Calculated properties

* TlLaSeTe (R3m): r2SCAN meta-GGA me* 1.13 m₀
* La2NiTiO6 (lanthanum nickel titanium oxide) (P2_1/c): DFT (PBEsol) (remark: doubtful) me* 1.07 m₀